DFT results

Formula	Space group	System	Theory	Remark	Result
SrTiPt2Al	I-4m2	Ge substituting for Al, 1 in 5	HISS	-	density of states within about 0.4 eV of the Fermi level 0.600 states/eV per atom
SnPt2Ca2	Immm	-	DFT (PBEsol)	-	volume 22.1 Å³/atom
BiSb2GaSe6	Cm	sheet, 3 layers	HSE06 hybrid DFT	-	calculated smallest direct gap 1.118 eV
BaMnGa3	P4/mmm	Ge substituting for Ga, 1 in 18	GAM	doubtful: it includes the strain energy of another functional's geometry	substitution energy -0.15 eV
Cu3AsS4	P-43m	neutral Zn interstitial, 32-atom cell	DFT-LDA	doubtful: a label or description may not fit the structure that was computed	density of states within about 0.4 eV of the Fermi level 0.323 states/eV per atom
SnAg7Au3	P3m1	neutral O interstitial (O_i), 33-atom cell	HSE06 hybrid DFT	-	density of states within about 0.4 eV of the Fermi level 0.240 states/eV per atom
NbTa3Hf3C7	I4mm	-	BEEF-vdW	-	density of states within about 0.4 eV of the Fermi level 0.276 states/eV per atom
Sc4RhGa3	P4/mmm	-	DFT (PBEsol)	-	lowest optical phonon at the zone centre (negative if imaginary) 80.02 cm⁻¹
CdMg2S3	Fdd2	-	HSE06 hybrid DFT	-	calculated smallest direct gap 3.567 eV
V2MgO5	Cmcm	-	r2SCAN meta-GGA	-	calculated widest gap near the Fermi level 1.323 eV; calculated gap between filled and empty levels 1.323 eV
Zn3Mg3Ni4Sr2	Cmmm	-	DFT (PBEsol)	-	bulk modulus 69 GPa
Ta5Sn	Cmmm	-	DFT (PBEsol)	-	lowest optical phonon at the zone centre (negative if imaginary) 65.26 cm⁻¹
Ga2Zn3Si3N8	Cmm2	neutral Zn-on-Ga antisite (Zn_Ga) (next to 2 N), 32-atom cell, from the pure elements	vdW-DF-C09	doubtful: it includes the strain energy of another functional's geometry	formation energy 1.19 eV
Sc2S	P63/mmc	(10-10) surface, 11.9 Å film	HSE06 hybrid DFT	-	work function 2.78 eV
Zr3C	R-3m	(11-20)-oriented surface, 6.5 Å film	HSE06 hybrid DFT	-	work function 3.04 eV
Mg3Ge2	P43212	(101)-oriented surface, 9.9 Å film	HSE06 hybrid DFT	-	density of states within about 0.2 eV of the Fermi level 0.184 states/eV per atom